Computed values

an antiparallel bilayer of WS2 on MoS2 midway between AbA BaB and AbA CbC stacking (site labels in bottom-up order, uppercase anions, strained to be commensurate, applied vertical displacement field given as D/ε0, D > 0 upward, clamped-ion approximation) was studied in rev-vdW-DF2 (remark: not checked against measurements), where its energy relative to AbA BaB stacking at 2 V/nm equals 21.60 meV per unit cell.

Within rev-vdW-DF2, an antiparallel bilayer of MoSe2 on WSe2 midway between AbA BaB and AbA CbC stacking (site labels in bottom-up order, uppercase anions, strained to be commensurate, applied vertical displacement field given as D/ε0, D > 0 upward, clamped-ion approximation) (remark: not checked against measurements) is found to have an energy relative to AbA BaB stacking at 2 V/nm of 25.94 meV per unit cell.